Relaxed structures from a DFT study of the reaction H2S → SH* + H* (dissociative adsorption) on bare α-quartz SiO2(0001), closed by siloxane bridges

They can include metastable forms, forms that only their symmetry keeps from distorting, and reference structures, such as a clean host or a free molecule. Many lattices were held, and may come from another functional. Learned potentials proposed many of the starting structures, and made any amorphous part.

A slab (16 H, 77 O, 1 S and 35 Si atoms), relaxed in r2SCAN+rVV10 with the first 56 atoms held:
129
Lattice="12.8783 0 0 -6.4392 11.153 0 0 0 25" pbc="T T F"
O 4.898 0.035 6
H 0.004 0.703 6.009
O 0.299 1.628 6
H 8.283 2.296 6.009
O 8.578 3.221 6
H 3.683 3.89 6.009
O 3.978 4.815 6
H -0.916 5.483 6.009
O -0.621 6.408 6
H 7.363 7.076 6.009
O 7.658 8.001 6
H 2.764 8.669 6.009
O 3.058 9.595 6
H -1.836 10.263 6.009
H 6.634 0.006 6.192
H 2.035 1.599 6.192
H 10.314 3.192 6.192
H 5.714 4.786 6.192
H 1.115 6.379 6.192
H -3.484 7.972 6.192
H 4.794 9.565 6.192
O 7.541 0.274 6.441
O 2.942 1.867 6.441
O -1.658 3.46 6.441
O 6.621 5.053 6.441
O 2.022 6.647 6.441
O -2.578 8.24 6.441
O 5.701 9.833 6.441
Si 4.106 0.968 7.098
Si -0.493 2.562 7.098
Si 7.786 4.155 7.098
Si 3.187 5.748 7.098
Si -1.413 7.341 7.098
Si 6.866 8.935 7.098
Si 2.267 10.528 7.098
O 9.677 0.513 7.697
O 5.077 2.107 7.697
O 0.478 3.7 7.697
O 8.757 5.293 7.697
O 4.157 6.887 7.697
O -0.442 8.48 7.697
O -5.042 10.073 7.697
O -0.869 1.538 8.291
O 7.41 3.131 8.291
O 2.81 4.724 8.291
O -1.789 6.317 8.291
O 6.49 7.911 8.291
O 1.891 9.504 8.291
O -2.709 11.097 8.291
Si 10.744 0.739 8.89
Si 6.144 2.333 8.89
Si 1.545 3.926 8.89
Si -3.054 5.519 8.89
Si 5.225 7.113 8.89
Si 0.625 8.706 8.89
Si -3.974 10.299 8.89
O 10.189 4.049 9.412
O 4.717 10.438 9.444
O 6.546 0.881 9.453
O 1.946 2.472 9.463
O 5.641 5.664 9.456
O 0.986 7.248 9.483
O -3.545 8.861 9.468
O 10.15 1.573 10.136
O 5.544 3.165 10.129
O 0.974 4.75 10.143
O -3.631 6.36 10.135
O 4.628 7.945 10.131
O 0.059 9.552 10.14
O -4.58 11.136 10.136
Si 1.885 1.478 10.723
Si 10.262 3.088 10.702
Si 5.569 4.666 10.714
Si 0.94 6.247 10.744
Si -3.616 7.857 10.724
Si 4.632 9.448 10.708
Si 0.05 11.053 10.725
H -0.471 2.936 11.354
O -1.282 3.44 11.512
O 7.737 0.29 11.68
O 0.565 1.655 11.685
O 3.121 1.81 11.7
O 4.264 4.791 11.671
O 6.835 4.977 11.668
O -0.349 6.267 11.727
O 2.201 6.616 11.688
O 7.949 7.986 11.667
O -2.36 8.182 11.693
O 3.326 9.57 11.66
O 5.888 9.794 11.666
O -1.257 11.148 11.684
O 9.083 3.313 11.784
Si 7.883 0.359 13.296
Si 0.511 1.476 13.329
Si 3.266 1.904 13.315
Si 4.24 4.625 13.294
Si 6.989 5.065 13.282
Si 2.335 6.695 13.305
Si 7.913 7.812 13.29
Si -2.231 8.263 13.312
Si 3.293 9.415 13.285
Si 6.029 9.882 13.279
Si -1.283 10.991 13.31
Si 8.969 3.057 13.381
Si -0.393 6.132 13.352
O -5.819 11.055 13.646
O 8.956 1.477 13.7
O 4.294 3.068 13.697
O 7.992 6.254 13.675
O 3.359 7.863 13.699
O -1.21 9.435 13.713
O 7.557 3.676 13.847
O 1.952 10.083 13.842
O 3.805 0.496 13.875
O 6.426 0.617 13.936
O -0.283 4.623 13.878
O 2.901 5.292 13.864
O 5.536 5.342 13.928
O -1.727 6.845 13.884
O 0.882 6.945 13.942
O 6.571 8.479 13.851
O -3.689 8.559 13.935
O 4.578 10.161 13.918
O -0.81 2.073 13.982
O 1.812 2.204 13.95
O 10.114 3.773 14.248
Si -1.217 3.521 14.604
H 0.323 3.639 16.619
S -1.018 3.6 16.691

A slab (16 H, 77 O, 1 S and 35 Si atoms), relaxed in r2SCAN+rVV10 with the first 56 atoms held:
129
Lattice="12.8783 0 0 -6.4392 11.153 0 0 0 25" pbc="T T F"
O 4.898 0.035 6
H 0.004 0.703 6.009
O 0.299 1.628 6
H 8.283 2.296 6.009
O 8.578 3.221 6
H 3.683 3.89 6.009
O 3.978 4.815 6
H -0.916 5.483 6.009
O -0.621 6.408 6
H 7.363 7.076 6.009
O 7.658 8.001 6
H 2.764 8.669 6.009
O 3.058 9.595 6
H -1.836 10.263 6.009
H 6.634 0.006 6.192
H 2.035 1.599 6.192
H 10.314 3.192 6.192
H 5.714 4.786 6.192
H 1.115 6.379 6.192
H -3.484 7.972 6.192
H 4.794 9.565 6.192
O 7.541 0.274 6.441
O 2.942 1.867 6.441
O -1.658 3.46 6.441
O 6.621 5.053 6.441
O 2.022 6.647 6.441
O -2.578 8.24 6.441
O 5.701 9.833 6.441
Si 4.106 0.968 7.098
Si -0.493 2.562 7.098
Si 7.786 4.155 7.098
Si 3.187 5.748 7.098
Si -1.413 7.341 7.098
Si 6.866 8.935 7.098
Si 2.267 10.528 7.098
O 9.677 0.513 7.697
O 5.077 2.107 7.697
O 0.478 3.7 7.697
O 8.757 5.293 7.697
O 4.157 6.887 7.697
O -0.442 8.48 7.697
O -5.042 10.073 7.697
O -0.869 1.538 8.291
O 7.41 3.131 8.291
O 2.81 4.724 8.291
O -1.789 6.317 8.291
O 6.49 7.911 8.291
O 1.891 9.504 8.291
O -2.709 11.097 8.291
Si 10.744 0.739 8.89
Si 6.144 2.333 8.89
Si 1.545 3.926 8.89
Si -3.054 5.519 8.89
Si 5.225 7.113 8.89
Si 0.625 8.706 8.89
Si -3.974 10.299 8.89
O 10.197 4.051 9.411
O 4.716 10.437 9.443
O 6.548 0.881 9.451
O 1.944 2.471 9.461
O 5.641 5.663 9.453
O 0.974 7.247 9.489
O -3.541 8.861 9.468
O 10.152 1.574 10.135
O 5.544 3.165 10.129
O 0.973 4.749 10.144
O -3.631 6.36 10.135
O 4.626 7.944 10.131
O 0.06 9.554 10.14
O -4.582 11.135 10.135
Si 1.883 1.478 10.721
Si 10.258 3.089 10.702
Si 5.568 4.667 10.712
Si -3.613 7.857 10.723
Si 4.631 9.448 10.707
Si 0.052 11.055 10.724
Si 0.935 6.244 10.75
H -0.477 2.944 11.355
O -1.293 3.437 11.527
O 5.184 0 11.683
O 7.739 0.292 11.679
O 0.561 1.654 11.682
O 3.12 1.81 11.698
O 4.263 4.796 11.668
O 6.834 4.982 11.666
O -0.351 6.247 11.741
O 2.196 6.623 11.689
O 7.952 7.99 11.665
O -2.356 8.177 11.693
O 3.326 9.572 11.66
O 5.888 9.793 11.663
O 9.067 3.311 11.77
Si 7.886 0.366 13.295
Si 0.513 1.472 13.326
Si 3.264 1.909 13.313
Si 4.239 4.63 13.292
Si 6.988 5.069 13.28
Si 2.333 6.7 13.306
Si 7.914 7.814 13.287
Si -2.23 8.269 13.311
Si 3.294 9.42 13.286
Si 6.03 9.882 13.276
Si -1.282 10.999 13.309
Si 8.968 3.064 13.369
Si -0.395 6.131 13.367
O -5.814 11.051 13.64
O 8.96 1.486 13.696
O 4.294 3.072 13.691
O 7.993 6.257 13.672
O 3.357 7.869 13.701
O -1.209 9.442 13.711
O 7.557 3.681 13.845
O 6.57 8.478 13.849
O 1.956 10.091 13.845
O 3.807 0.502 13.873
O 6.428 0.623 13.935
O 1.809 2.207 13.943
O -0.296 4.639 13.939
O 2.901 5.297 13.86
O 5.535 5.348 13.925
O -1.726 6.856 13.896
O 0.881 6.95 13.946
O -3.689 8.564 13.932
O 4.581 10.164 13.917
O -0.816 2.054 13.983
O 10.125 3.793 14.206
Si -1.223 3.497 14.609
S -0.941 3.352 16.685
H -1.261 4.64 16.896

A slab (16 H, 77 O, 1 S and 35 Si atoms), relaxed in r2SCAN+rVV10 with the first 56 atoms held:
129
Lattice="12.8783 0 0 -6.4392 11.153 0 0 0 25" pbc="T T F"
O 4.898 0.035 6
H 0.004 0.703 6.009
O 0.299 1.628 6
H 8.283 2.296 6.009
O 8.578 3.221 6
H 3.683 3.89 6.009
O 3.978 4.815 6
H -0.916 5.483 6.009
O -0.621 6.408 6
H 7.363 7.076 6.009
O 7.658 8.001 6
H 2.764 8.669 6.009
O 3.058 9.595 6
H -1.836 10.263 6.009
H 6.634 0.006 6.192
H 2.035 1.599 6.192
H 10.314 3.192 6.192
H 5.714 4.786 6.192
H 1.115 6.379 6.192
H -3.484 7.972 6.192
H 4.794 9.565 6.192
O 7.541 0.274 6.441
O 2.942 1.867 6.441
O -1.658 3.46 6.441
O 6.621 5.053 6.441
O 2.022 6.647 6.441
O -2.578 8.24 6.441
O 5.701 9.833 6.441
Si 4.106 0.968 7.098
Si -0.493 2.562 7.098
Si 7.786 4.155 7.098
Si 3.187 5.748 7.098
Si -1.413 7.341 7.098
Si 6.866 8.935 7.098
Si 2.267 10.528 7.098
O 9.677 0.513 7.697
O 5.077 2.107 7.697
O 0.478 3.7 7.697
O 8.757 5.293 7.697
O 4.157 6.887 7.697
O -0.442 8.48 7.697
O -5.042 10.073 7.697
O -0.869 1.538 8.291
O 7.41 3.131 8.291
O 2.81 4.724 8.291
O -1.789 6.317 8.291
O 6.49 7.911 8.291
O 1.891 9.504 8.291
O -2.709 11.097 8.291
Si 10.744 0.739 8.89
Si 6.144 2.333 8.89
Si 1.545 3.926 8.89
Si -3.054 5.519 8.89
Si 5.225 7.113 8.89
Si 0.625 8.706 8.89
Si -3.974 10.299 8.89
O 10.189 4.05 9.412
O 4.717 10.437 9.443
O 6.548 0.881 9.451
O 1.944 2.47 9.46
O 5.642 5.665 9.457
O 0.979 7.248 9.488
O -3.544 8.86 9.467
O 10.155 1.574 10.138
O 5.543 3.165 10.128
O 0.977 4.75 10.144
O -3.631 6.36 10.135
O 4.627 7.945 10.13
O 0.058 9.553 10.14
O -4.58 11.134 10.136
Si 1.884 1.478 10.72
Si 10.267 3.09 10.703
Si 5.57 4.666 10.714
Si 0.939 6.245 10.749
Si -3.616 7.857 10.723
Si 4.631 9.448 10.707
Si 0.049 11.054 10.724
H -0.469 2.93 11.356
O -1.274 3.447 11.507
O 5.181 -0.001 11.682
O 7.736 0.292 11.679
O 0.56 1.648 11.679
O 3.119 1.812 11.697
O 4.266 4.794 11.671
O 6.837 4.972 11.668
O -0.347 6.255 11.738
O 2.201 6.622 11.689
O 7.949 7.988 11.665
O -2.359 8.179 11.692
O 3.325 9.573 11.659
O 5.886 9.794 11.666
O 9.088 3.311 11.785
Si 7.88 0.361 13.295
Si 0.507 1.473 13.324
Si 3.26 1.908 13.313
Si 4.241 4.627 13.294
Si 6.992 5.064 13.282
Si 2.337 6.699 13.305
Si 7.912 7.812 13.287
Si -2.233 8.267 13.311
Si 3.292 9.419 13.284
Si 6.027 9.882 13.279
Si -1.288 10.997 13.308
Si 8.974 3.056 13.382
Si -0.391 6.137 13.364
O -5.821 11.054 13.648
O 8.955 1.476 13.704
O 4.291 3.069 13.694
O 7.993 6.255 13.672
O 3.362 7.868 13.699
O -1.213 9.44 13.711
O 7.563 3.677 13.849
O 6.569 8.478 13.85
O 1.951 10.085 13.842
O 3.801 0.5 13.872
O 6.423 0.619 13.936
O 1.804 2.208 13.94
O -0.282 4.64 13.925
O 2.903 5.297 13.862
O 5.539 5.341 13.927
O -1.726 6.853 13.889
O 0.885 6.954 13.944
O -3.691 8.562 13.932
O 4.577 10.164 13.92
O -0.829 2.066 13.955
O 10.122 3.764 14.249
Si -1.208 3.508 14.608
S -0.839 3.569 16.672
H 11.177 2.569 16.927
